DFT results

## MgIn2Te2Se2 in C2
r2SCAN with spin–orbit coupling results
undoped Seebeck coefficient at 900 K in the density-of-states scattering model: -782 uV/K

## PbNb₃S₆ in #193
HSE06 with spin–orbit coupling results
undoped Seebeck coefficient at 300 K in the density-of-states scattering model: 2 uV/K
undoped Seebeck coefficient at 600 K in the density-of-states scattering model: 3 uV/K
undoped Seebeck coefficient at 900 K in the density-of-states scattering model: 3 uV/K

## Ba₅In₄Te₄S₇ in #44
r2SCAN with spin–orbit coupling results
undoped Seebeck coefficient at 900 K in the density-of-states scattering model: -808 uV/K

## CuCoZrS₄ in #74
r2SCAN with spin–orbit coupling results
remark: The undoped crystal's own electrons and holes change the coefficient by 10 μV/K or more up to 10¹⁸ per cm³ at 300 K, up to 10²⁰ at 600 K and up to 10²⁰ at 900 K, and the second set's often at heavier doping and lower temperature too. Those values, of which some even have their sign reversed, hang on the gap, and on giving electrons and holes the same relaxation time. r2SCAN usually makes a gap too narrow
undoped Seebeck coefficient at 300 K in the density-of-states scattering model: -94 uV/K
undoped Seebeck coefficient at 600 K in the density-of-states scattering model: -47 uV/K
undoped Seebeck coefficient at 900 K in the density-of-states scattering model: -26 uV/K

## Ag3AsO4 in P-43n
HSE06 with spin–orbit coupling results
undoped Seebeck coefficient at 900 K in the density-of-states scattering model: -670 uV/K

## SrGaSn in P63/mmc
r2SCAN with spin–orbit coupling results
remark: The undoped crystal's own electrons and holes change the coefficient by 10 μV/K or more up to 10²¹ per cm³ at 300 K, up to 10²¹ at 600 K and up to 10²¹ at 900 K, and the second set's often at heavier doping and lower temperature too. Those values, of which some even have their sign reversed, hang on the overlap, and on giving electrons and holes the same relaxation time. r2SCAN can close a real gap. HSE06 gives these bands no gap
undoped Seebeck coefficient at 300 K in the density-of-states scattering model: 28 uV/K
undoped Seebeck coefficient at 600 K in the density-of-states scattering model: 27 uV/K
undoped Seebeck coefficient at 900 K in the density-of-states scattering model: 21 uV/K

## LuTe₃ in #63
r2SCAN with spin–orbit coupling results
remark: The undoped crystal's own electrons and holes change the coefficient by 10 μV/K or more up to 10²⁰ per cm³ at 300 K, up to 10²¹ at 600 K and up to 10²¹ at 900 K, and the second set's often at heavier doping and lower temperature too. Those values, of which some even have their sign reversed, hang on the overlap, and on giving electrons and holes the same relaxation time. r2SCAN can close a real gap
undoped Seebeck coefficient at 300 K in the density-of-states scattering model: -19 uV/K
undoped Seebeck coefficient at 600 K in the density-of-states scattering model: -32 uV/K
undoped Seebeck coefficient at 900 K in the density-of-states scattering model: -39 uV/K

## HgCd3O4 in Pmn21
r2SCAN with spin–orbit coupling results
remark: The undoped crystal's own electrons and holes change the coefficient by 10 μV/K or more up to 10²⁰ per cm³ at 300 K, up to 10²⁰ at 600 K and up to 10²¹ at 900 K, and the second set's often at heavier doping and lower temperature too. Those values, of which some even have their sign reversed, hang on the gap, and on giving electrons and holes the same relaxation time. r2SCAN usually makes a gap too narrow. HSE06 gives these bands a gap of 0.56 eV
undoped Seebeck coefficient at 300 K in the density-of-states scattering model: -116 uV/K
undoped Seebeck coefficient at 600 K in the density-of-states scattering model: -79 uV/K
undoped Seebeck coefficient at 900 K in the density-of-states scattering model: -66 uV/K